DFT results

formula; space group; case; functional; remark; result
InSc2Te2Y; P4mm; biaxially strained by +1.6% in the (001) plane, cell otherwise fixed; PBEsol; -; "electronic DOS in a window of about ±0.2 eV centered on the Fermi energy 0.981 states/eV per atom; total energy per atom referenced to zero strain 4.433 meV/atom; average in-plane normal stress (+ tensile, − compressive) 1.787 GPa"
Au3Pt2; R-3m; -1% equibiaxial strain in (0001); PBEsol; -; "electronic DOS in a window of about ±0.2 eV centered on the Fermi energy 0.439 states/eV per atom; total energy per atom referenced to zero strain 3.315 meV/atom; average in-plane normal stress (+ tensile, − compressive) -3.433 GPa"
Al2LiNi; Fm-3m; in the LiPtAl2 lattice; LDA; -; "electronic DOS in a window of about ±0.2 eV centered on the Fermi energy 0.263 states/eV per atom; ⟨v_F⟩ 9.159 10⁵ m/s; largest single-site spin moment (m_max) 0.000 Bohr magnetons"
CoFe2Pt2; I4mm; -; LDA; -; "electronic DOS in a window of about ±0.2 eV centered on the Fermi energy 0.870 states/eV per atom; near-E_F spin polarization -44.35 %; largest single-site spin moment (m_max) 2.901 Bohr magnetons"
TaCuAl; Imma; -; HISS; -; electronic DOS in a window of about ±0.2 eV centered on the Fermi energy 0.379 states/eV per atom
Au2BaSr; P4/mmm; -; PBEsol; -; "electronic DOS in a window of about ±0.2 eV centered on the Fermi energy 0.745 states/eV per atom; G_H 17.63 GPa; Hill-averaged Young's modulus 46.42 GPa; elastic stiffness constant C11 62.59 GPa; elastic stiffness constant C12 31.80 GPa; elastic stiffness constant C13 31.25 GPa"
Ge3Pb2Si; Cm; -; HSE06; -; electronic DOS in a window of about ±0.2 eV centered on the Fermi energy 0.038 states/eV per atom
HfWGe2Si2; P4mm; -; HSE06; -; electronic DOS in a window of about ±0.2 eV centered on the Fermi energy 0.219 states/eV per atom
AgAu2CoIn2; C2; -; PBEsol; "not the ground state; doubtful"; "electronic DOS in a window of about ±0.2 eV centered on the Fermi energy 0.753 states/eV per atom; near-E_F spin polarization -42.54 %; largest single-site spin moment (m_max) 0.902 Bohr magnetons"
AuPd2Sc3; P4/mmm; in the Sc3Pd2Ni lattice; HSE06; -; electronic DOS in a window of about ±0.2 eV centered on the Fermi energy 0.480 states/eV per atom
PdPt3Ag; C2/c; -; BLYP; -; electronic DOS in a window of about ±0.2 eV centered on the Fermi energy 1.477 states/eV per atom
BaGeZn; P63/mmc; biaxially strained by +2.4% in the (0001) plane, cell otherwise fixed; r2SCAN+SOC; -; electronic DOS in a window of about ±0.2 eV centered on the Fermi energy 0.151 states/eV per atom